[r²SCAN+rVV10 shifted to the HSE06 gap] Br3 Cu1 Fr1 (space group I4/mmm): ordinary refractive index at 589 nm = 0.83, real part of the refractive index for E ∥ c at 589 nm = 1.91
[r²SCAN+rVV10 shifted to the HSE06 gap] Er1 Rb2 S4 Sm1 (space group P2/m): n(589 nm, E ⊥ ab) = 2.18, refractive index n_b at 589 nm = 2.30, n_a(589 nm) = 2.30
[r²SCAN shifted to the HSE06 gap] Ag1 F6 Ir1 (space group R3̄): ordinary refractive index at 589 nm = 2.05, real part of the refractive index for E ∥ c at 589 nm = 2.70
[r²SCAN shifted to the HSE06 gap + spin-orbit coupling] Br8 Na2 Pb3 (space group C2/m): index of refraction at 589 nm along a principal axis tilted 32° from a = 2.20, refractive index n_b at 589 nm = 2.21, refractive index n for 589 nm light polarised at 33° to the c axis = 2.21
[r²SCAN+rVV10 shifted to the HSE06 gap] Cl1 O3 Sb1 Te1 (space group Pnma): n_a(589 nm) = 2.10, refractive index n_b at 589 nm = 2.23, real part of the refractive index for E ∥ c at 589 nm = 2.18
[r²SCAN+U+rVV10 shifted to the HSE06 gap] Cl6 Fe1 Pt1 (space group C2/c): refractive index n for 589 nm light polarised at 36° to the c axis = 2.32, index of refraction at 589 nm along a principal axis tilted 36° from a = 2.39, refractive index n_b at 589 nm = 2.48
[r²SCAN+U shifted to the HSE06 gap] Ba1 O16 Ti8 (space group P1̄): index of refraction at 589 nm along a principal axis tilted 15° from a = 1.84, refractive index n for 589 nm light polarised at 25° to the c axis = 2.06, n (λ = 589 nm, E at 5° to b) = 2.20
[r²SCAN shifted to the HSE06 gap] Bi1 K1 O2 (space group C2/c): refractive index n_b at 589 nm = 2.02, refractive index n for 589 nm light polarised at 17° to the c axis = 2.08, index of refraction at 589 nm along a principal axis tilted 60° from a = 2.22
[r²SCAN shifted to the HSE06 gap] Ba1 O4 Se1 (space group P2₁/c): refractive index n_b at 589 nm = 1.71, n(589 nm, E ⊥ ab) = 1.72, n_a(589 nm) = 1.74
[r²SCAN+U shifted to the HSE06 gap] Li3Co3(PO4)4 (space group P1): index of refraction at 589 nm along a principal axis tilted 45° from a = 1.98, n (λ = 589 nm, E at 23° to b) = 2.05, refractive index n for 589 nm light polarised at 41° to the c axis = 2.10
[r²SCAN+U shifted to the HSE06 gap] O17 Rb4 Si4 U3 (space group C2/m): refractive index n_b at 589 nm = 1.69, refractive index at 589 nm normal to the bc plane = 1.73, real part of the refractive index for E ∥ c at 589 nm = 1.89
[r²SCAN+U shifted to the HSE06 gap] Co1 Li4 Mn3 O8 (space group C2/m): index of refraction at 589 nm along a principal axis tilted 23° from a = 2.20, refractive index n for 589 nm light polarised at 59° to the c axis = 2.39, refractive index n_b at 589 nm = 2.42